formula & space group & method & remark & maximum local magnetic moment [μ_B] & saturation magnetisation μ_0M_s [T] & energy by which FM order is favored over the best competing order [meV per magnetic atom] \\
\hline
HfMoO4 & Cmmm & r²SCAN & the magnetic order is undecided & 1.16 & 0.32 & 2 \\
Y11PdF36 & P1 & r²SCAN & - & 1.77 & 0.00 & -1 \\